formula & space group & system & functional & remark & result \\
\hline
aqueous cleavage of the Si-O bond of Si(C2H5)(OH)2-OSiH3 (a cluster model of a low-k film or a silane's monolayer) by HF & - & microsolvated by 3 extra waters, 1 mol/L etchant, associative route & PBE0-D3(BJ)/SMD//B3LYP-D4 & this method missed its lab check; in ωB97M-V/SMD it lies below a neighboring minimum, so is no barrier from that side & Gibbs free energy of the first transition state (Si-F bond formation and H transfer) relative to the separated reactants at 25 °C 66.8 kJ/mol; Gibbs free energy of the second transition state (H transfer) relative to the separated reactants at 25 °C 52.3 kJ/mol; free energy at 25 °C of the third activated complex (cleavage of the Si-O bond) with the separated reactants taken as zero 52.6 kJ/mol \\
one Zn atom on free-standing graphene with a 21.8° tilt boundary of pentagons and heptagons & - & - & HSE06+rVV10 on r2SCAN+rVV10 geometries & not checked against measurements & E_b for penetration through the sheet, from the landing site 7.80 eV \\
CH3CCH2 adsorbed on Al/Ir-terminated IrAl(110) & - & - & rev-vdW-DF2 & this method missed its lab check & reaction energy of formation from gaseous CH4 and gaseous H2 2.32 eV \\
the Σ67 (337)[1-10] symmetric tilt grain boundary in fcc Ag & - & - & PBEsol + Landauer transport & the same calculation in r2SCAN missed its lab check; a lower structure may exist; may depend on the cell's size; the boundary changed form in its last relaxation & resistance-area product 0.0936 fΩ m²; average probability of electron reflection 7.52 %; specific Landauer conductance (per unit area) 0.8027 ×10¹⁵ S/m² \\
aniline adsorbed on chlorinated monoclinic HfO2(-111), with 2.3 terminal Cl and 6.9 bridging Cl per nm² & - & intact molecule, surface coverage 0.76 nm^-2 & r2SCAN+rVV10 & - & Q_Bader(adsorbate), net 0.08 e; ΔE_vac on adsorption -0.34 eV \\
Si–N bond-breaking reaction between NH3 and Si(NHSiH3)2(OH)-NHSiH3 (silicon nitride in the cluster approximation) under aqueous conditions & - & microsolvated by 3 extra waters, 1 mol/L etchant, associative route & r2SCAN-D4/SMD//B3LYP-D4 & this method missed its lab check & free energy of the pre-reaction complex with respect to the isolated reactants at 25 °C 12.5 kJ/mol; free energy of the Si–N bond-forming transition state TS1 relative to the isolated reactants at 25 °C 87.5 kJ/mol; ΔG(separated reactants → intermediate adduct) at 25 °C 76.5 kJ/mol; relative Gibbs energy of the post-reaction complex (25 °C, separated reactants as zero) 22.7 kJ/mol \\
the gas-phase dissociation TaH2Cl2 → TaHCl2 + H & - & - & r2SCAN-D4//ωB97X-D3(BJ) & not checked against measurements & BDE at 0 K 2.94 eV \\
antipolar Pbca Hf0.5Zr0.5O2 co-doped with 12.5% V on the cation sublattice and 6.25% N on the anion sublattice & - & no applied stress, one SQS realization with cell contents Hf14Zr14V4O60N4 & HSE06 on r2SCAN+rVV10 geometries & not checked against measurements & highest occupied energy level vs. that of the polar Pca2_1 polymorph, aligned on the anions -0.13 eV; CBM relative to the polar Pca21 phase's CBM, anion-aligned -0.15 eV \\
p(2×2)-O/Ir(111) (0.25 ML, fcc hollow) & - & Br atom (bonded to Br) of intact adsorbed Br2, 0.98 nm⁻² coverage & RPBE ΔSCF on r2SCAN+rVV10 geometries & not checked against measurements; at best metastable, as a reacted form is lower & Br 3d5/2 binding energy shift relative to Br bonded to Br in gas-phase Br2, after adding the work function of the adsorbate-free surface -4.97 eV \\
bcc Mo(111) under a thin melt-quenched TiN layer & - & layer of 44 atoms per nm², mean of 2 samples, 155 Å² surface cell & r2SCAN & not checked against measurements; a learned potential made the layer; so thin a layer can crystallize, which makes the result depend on the cell; a lower electronic state was found but not used & k∥-conserving fraction of electron reflection 0.33; share of reflected electrons that change band 0.43 \\
SiMe4 adsorbed on bare Co(0001) & - & intact molecule, surface coverage 1.19 nm^-2 & vdW-DF2 & the same calculation in r2SCAN+rVV10 missed its lab check & adsorption energy, negative when adsorption is favourable -0.36 eV \\
clean Ru(0001) & - & reaction HfCl4 → HfCl3* + Cl* at a full inhibitor layer of diethyl disulfide (bound by Et2S2 → 2 C2H5S*; 2.5 per nm²), less one molecule per cell,, 1.57 nm² periodic slab model & rev-vdW-DF2//r2SCAN+rVV10 & not checked against measurements; the inhibitors move aside, over an unknown barrier & reaction energy to the adsorbed products, relative to the separated reactants -2.59 eV \\
zinc-blende GaAs & - & F incorporated on the As sublattice (FAs), charge +1, spin 1/2, about Cs symmetry, nucleus: As with 4 Ga at 2.45 Å, 6.19 Å from the atom with the most spin, mean of 2 alike & PBEsol on HSE06 geometries & this charge is never the stable one; the isotropic part lacks core polarization; in a test radical the isotropic part was over 25% off the all-electron value & Fermi contact hyperfine constant of ⁷⁵As 40.4 MHz; ⁷⁵As anisotropic HFCC (A∥ − A_iso)/2 5.68 MHz \\
amorphous oxide of In and Zn in the atomic ratio 1:3 & - & In atom (neighbours O at 2.03, 2.09, 2.12, 2.24 and 2.26 Å; nearest metal Zn at 3.01 Å; 3.2 Å from the defect) at interstitial H (charge 0; as H on metal; nearest metals Zn at 1.8 Å, Zn at 2.0 Å, In at 2.3 Å, In at 3.0 Å and Zn at 3.1 Å) & LAK on r2SCAN geometries & a learned potential made the glass; the structure isn't a minimum in HSE06; this form is never the stable one in HSE06 & site-projected s spin magnetisation (PAW sphere) -0.002 electrons; on-site p spin magnetisation within the PAW radius -0.002 electrons; d component of the site-projected spin magnetisation (PAW sphere) 0.000 electrons \\
single gas-phase pair of neutral Ne and Bi atoms & - & lowest-energy state found, ratio of the interatomic potential to the unscreened nuclear repulsion & scalar-relativistic r2SCAN & not checked against measurements & screening function at an interatomic distance of 0.25 Å 0.167; screening function at an interatomic distance of 0.3 Å 0.129; screening function at an interatomic distance of 0.35 Å 0.102; screening function at an interatomic distance of 0.4 Å 0.0821; screening function at an interatomic distance of 0.45 Å 0.0665; screening function at an interatomic distance of 0.5 Å 0.0541 \\
gaseous MoCl(CO)3⁺ & - & triplet, cation of: tricarbonylchloromolybdenum & ωB97X-D3(BJ) & - & zero point energy (ZPE) 0.685 eV; lowest harmonic vibrational frequency 50 1/cm; highest harmonic vibrational frequency 2287 1/cm \\
4H-SiC & P63mc & interstitial C next to interstitial H, 4H polytype, charge 0, Cs symmetry, local vibrational mode: the 3rd highest of 7, shared by the defect's C and H & r2SCAN & - & harmonic vibrational frequency shift on substituting ¹³C for the defect's ¹²C -22.8 1/cm; Δω_harm (¹²C→¹³C, one C at 1.40 Å from defect C) -24.0 1/cm \\
single gas-phase pair of neutral Mn and Sr atoms & - & pair energy minus the sum of the isolated-atom energies, lowest state found & scalar-relativistic r2SCAN & not checked against measurements & potential energy of interaction with the atoms 2 Å apart 1.791 eV; potential energy of interaction with the atoms 2.2 Å apart 1.023 eV; potential energy of interaction with the atoms 2.4 Å apart 0.647 eV; potential energy of interaction with the atoms 2.6 Å apart 0.238 eV; potential energy of interaction with the atoms 2.8 Å apart -0.045 eV; potential energy of interaction with the atoms 3 Å apart -0.153 eV \\
amorphous InGaZnO_x (In/Ga/Zn molar ratio 4/2/3) & - & O atom (bonded to 1 In and 2 Ga at 1.83 to 2.26 Å), undefected host, quenched structure no. 3 & HSE06 on r2SCAN geometries & such values missed their lab check; a learned potential made the glass & NQCC C_Q for ¹⁷O 5.83 MHz \\
tetragonal (P42/nmc) ZrO2 co-doped with 12.5 at.% Al and 6.25 at.% Mo (cation basis) & - & no applied stress, one SQS realization with cell contents Zr26Al4Mo2O64 & r2SCAN+rVV10 & the tetragonal cell is distorted, and is tetragonal only on average & effective coordination number of Al 4.5; average length of bonds to Al 1.849 Å; effective coordination number of Zr 6.4; average length of bonds to Zr 2.137 Å; effective coordination number of Mo 4.8; average length of bonds to Mo 1.869 Å \\
hydroxylated bixbyite In2O3(111) slab with 3.4 OH_br per nm² plus 2.3 adsorbed HCl per nm² & - & in-plane supercell area: 1.78 nm2 & rev-vdW-DF2//r2SCAN+rVV10 & a rebuilt layer, which a real surface needn't reach & vacuum level shift relative to the unmodified surface, referenced to the electrostatic potential deep in the slab 0.99 eV \\
BPSG with an atomic ratio B:P:Si = 3:2:14 (modeled as Si28B6P4O75) & - & one H2O molecule, static, min.-energy site, 1 cell, d(center–nearest atom) = 2.81 Å in pristine glass, min. contact d(H···O) = 1.88 Å & r2SCAN+rVV10 & the glass is a bond-switching model & 7th highest guest harmonic frequency in the frozen-host approximation 180 1/cm; 8th highest guest harmonic frequency in the frozen-host approximation 130 1/cm; 9th highest guest harmonic frequency in the frozen-host approximation 110 1/cm \\
H3PO4-assisted hydrolysis of the Si–N bond in the silicon nitride cluster model Si(NH2)2F-N(SiH3)2 in aqueous solution & - & associative alternative to the lowest reaction path identified, at 1 M etchant with 3 more explicit waters & PBE0-D3(BJ)/SMD//B3LYP-D4 & this method missed its lab check; ωB97M-V's Si-N barriers are far below those from measured etch rates & Gibbs free energy of activation ΔG‡ at 25 °C for the greatest climb from the reactants or any previously reached minimum 42.9 kJ/mol \\
amorphous InGaZnO4 of low density (5.24 g/cm³) & - & Ga atom (bonded to 4 O; 3.80 Å from the defect) at interstitial H (charge -1; as a hydroxyl; nearest metals Ga at 2.5 Å, In at 2.6 Å, Zn at 2.8 Å, In at 3.0 Å and In at 3.1 Å) & LAK on r2SCAN geometries & such values missed their lab check; a learned potential made the glass; metals trap two of the electrons, and in HSE06 such forms are almost never as stable as charge +1 & ⁷¹Ga quadrupole coupling constant (C_Q) 14.2 MHz \\
6.25 cat.% Y-doped monoclinic (P21/c) ZrO2 with charge-compensating vacancies on 1.56% of the oxygen sites and the dopants filling consecutive cation planes perpendicular to the c axis of the polar phase & - & no external stress, supercell composition Zr30Y2O63 & r2SCAN+rVV10 & - & mean static k value at fixed strain 19.3; mean optical dielectric constant 4.79; lowest eigenvalue of the clamped static dielectric tensor 16.2; intermediate principal low-frequency dielectric constant at constant strain, ionic plus electronic 20.0; highest principal static relative permittivity at constant strain 21.7 \\
F-covered α-cristobalite SiO2(101), 4.9 F per nm² & - & ligand transfer F* + NbCl5 → Cl* + NbFCl4, which hands Cl to a top Si atom (originally bonded to 3 O and 1 F), in-plane supercell area: 1.63 nm2 & ωB97M-V//r2SCAN+rVV10 & not checked against measurements & pre-reaction adsorption energy, negative for a bound state -0.50 eV; E_rxn, isolated reactants to isolated products 0.22 eV; energy of the adsorbed product state with respect to the separated reactants -0.24 eV; reaction energy of the product desorption step 0.46 eV \\
one N atom replacing one O atom in amorphous In-Zn oxide (In:Zn atomic ratio 5:1) & - & O site, pre-defect bonds 1.97/2.01 Å to Zn and 2.16/2.18 Å to In, E_F = E_C, vs. ½N2 and ½O2 & DD-PBE0 & a learned potential made the glass; not checked against measurements, and a related check on crystals missed; one site in one model & formation energy of the defect in the +1 charge state 5.32 eV; formation energy of the defect in the -1 charge state 4.12 eV \\
rutile GeO2 & P4_2/mnm & Ga interstitial (Ga_i), in the lowest-energy configuration along its migration path & HSE06 & a rival form or path lies close; not checked against measurements & relaxation volume of the defect with charge +3, electron chemical potential at the VBM 21.3 Å^3; relaxation volume of the defect with charge +3, electron chemical potential at the CBM 46.7 Å^3 \\
gaseous Ge(OMe)4 & - & name: tetramethoxygermane & binary-encounter-Bethe (BEB) theory on Hartree-Fock orbitals with an ωB97M-V threshold & not checked against measurements & maximum total electron-impact ionization cross section 19.7 Å²; electron energy at which the ionization cross section peaks 85 eV \\
CNH2(a) → CNH(a) + H(a) on RhAl(110)-Al/Rh & - & - & r2SCAN+rVV10//rev-vdW-DF2 & the same calculation in rev-vdW-DF2 missed its lab check; a much lower path may exist & forward barrier E_a,fwd, referenced to the adsorbed reactant 1.42 eV \\
aqueous conversion of [Fe(OH)2(H2O)4]⁺ (distorted octahedral, sextet) to [Fe(OH)2(H2O)3]⁺ (trigonal bipyramidal, sextet) & - & stoichiometry completed with H₂O(l) & ωB97M-V/SMD//B3LYP-D4 with no outer waters & not checked against measurements & standard Gibbs energy change at 25 °C 7.4 kJ/mol \\
the reaction Mo((CH3)3CNH)(NH3)* → Mo((CH3)3CNH)(NH2)* + H* on Mo/N-terminated β-Mo2N(001) & - & - & r2SCAN+rVV10//rev-vdW-DF2 & the same calculation in rev-vdW-DF2 missed its lab check; the program warned about an electronic state & forward barrier E_a,fwd, referenced to the adsorbed reactant 0.59 eV \\